At the r2SCAN level, the (111̄) face of Ti₂NbC₂ in C2/c shows a work function Φ of 3.44 eV.
At the r2SCAN level, the (111) face of TaO in Pm3̄m shows a work function Φ of 4.45 eV.